At the HSE06 level, Ga hopping along Si²⁺-CH2(for O)-Si²⁺ at a thick Si(001)/SiO2 interface, model F (across 12: Si-O-Si 141°) at -0.1% strain with charge +1 shows a formation energy ΔEf w.r.t. the atom in c-Si and a host carrying the same net charge of 2.36 eV, a site energy difference (final site minus initial site) of -1.19 eV and a migration energy barrier of 0.22 eV.
According to r²SCAN (VASP, relaxed, arrangements: 3), B migration in the +1 charge state along the Si⁰-Si²⁺-O path at the Si(110)/SiO2 interface (model E, entry 21, Si-Si bond length 2.37 Å, Si-O-Si bond angle 134°) has a formation energy ΔEf w.r.t. the atom in c-Si and a host carrying the same net charge of 1.37 eV.
At the r²SCAN (VASP, on a learned potential's structure, repeats: 2x2x1) level, H migration along the Si⁰-Si¹⁺-O path at a thick Si(001)/SiO2 interface in the +1 charge state (model H, entry 29, Si-Si bond length 2.36 Å, Si-O-Si bond angle 145°) shows a formation energy ΔEf w.r.t. the atom in c-Si and a host carrying the same net charge of -1.21 eV.
At the r²SCAN (CP2K, relaxed, basis: DZVP, spin orbit: False) level, Ga hopping along O-Si⁴⁺-O at a Si(110)/SiO2 interface, model E (around 30: Si-O-Si 169° and 150°) with charge +1 shows a formation energy ΔEf w.r.t. the atom in c-Si and a host carrying the same net charge of 2.43 eV.
At the HSE06 (CP2K, on a learned potential's structure) level, the interfacial O-Si⁴⁺-O hop of As in Si(111)/SiO2 (model E, site 34, θ(Si-O-Si) = 155° and 145°, ε = +3.7%, q = +1) shows a formation energy ΔEf w.r.t. the atom in c-Si and a host carrying the same net charge of 2.31 eV.
According to HSE06, P migration in the +1 charge state along the Si⁴⁺-O-Si⁴⁺ bridge in amorphous SiO2 (model F, bridge 20, Si-O-Si angle 129°) has a formation energy ΔEf w.r.t. the atom in c-Si and a host carrying the same net charge of 1.35 eV.